[HISS] vacant O site in amorphous InGaZnO4, E_F at CBM, ½O2 as reference state, 168-atom structure no. 8 (remark: a learned potential made the glass; not checked against measurements): ΔE_f of the most stable configuration among the sites, q = 0 = 2.35 eV